AlInSb2 [F-43m] by SCAN (remark: doubtful: it includes the strain energy of another functional's geometry) => energy relative to the P-4m2 ordering 6.391 meV/atom
ordered MgS0.5Se0.5 [F-43m, no. 216] by r²SCAN => energy relative to the P-4m2 ordering 2.462 meV/atom
ordered In0.25Ga0.75Sb [P-4m2, no. 115], Pmm2 order by GGA-PBEsol => energy relative to the P-4m2 ordering -0.001 meV/atom
ordered AlSb0.5As0.5 [P-4m2, no. 115], P222 order by PET-OMAD-S+D3(BJ) (machine-learned potential) => energy relative to the P-4m2 ordering 0.065 meV/atom
O8Si3Ti [P-4m2, no. 115], Pmm2 order by rigid-ion Morse (force field) => energy relative to the P-4m2 ordering 0.000 meV/atom
ordered GaP0.5As0.5 [Ima2, no. 46] by MACE-MPA-0 (machine-learned potential) => energy relative to the P-4m2 ordering 0.572 meV/atom
CuPt-type In0.5Al0.5P by r²SCAN+D3(BJ) => energy relative to the P-4m2 ordering 15.44 meV/atom
GaAlP2 [F-43m] by PET-OMAD-S (machine-learned potential) => energy relative to the P-4m2 ordering -1.168 meV/atom